Computed values

Crystal	Space group	System	Theory	Remark	Result
wurtzite GaN	P63mc	Co on Ga's site, charge +2, no free-carrier scattering, 1e20 defects/cm³	r²SCAN + T-matrix and Boltzmann transport	this method missed its lab check on dopants that give free carriers; the change in the bonds probably reaches beyond the atoms calculated	average mass-only phonon-defect scattering rate at 1 THz 0.0011 ns⁻¹; average mass-only phonon-defect scattering rate at 1.5 THz 0.0056 ns⁻¹; average mass-only phonon-defect scattering rate at 2 THz 0.019 ns⁻¹; average mass-only phonon-defect scattering rate at 3 THz 0.11 ns⁻¹; average mass-only phonon-defect scattering rate at 4 THz 0.56 ns⁻¹; average mass-only phonon-defect scattering rate at 6 THz 3.8 ns⁻¹
monoclinic gallium oxide	-	Mn_Ga center, octahedral Ga site, neutral, 4 unpaired electrons, 1e20 defects/cm³	PBEsol (partly with r²SCAN force constants) + T-matrix and Boltzmann transport	the same calculation in r2SCAN missed its lab check; leaves out scattering by the defect's spin or reorientation	average mass-only phonon-defect scattering rate at 1.5 THz 0.022 ns⁻¹; average mass-only phonon-defect scattering rate at 2 THz 0.084 ns⁻¹; average mass-only phonon-defect scattering rate at 3 THz 0.37 ns⁻¹; average mass-only phonon-defect scattering rate at 4 THz 3.0 ns⁻¹; average mass-only phonon-defect scattering rate at 6 THz 4.1 ns⁻¹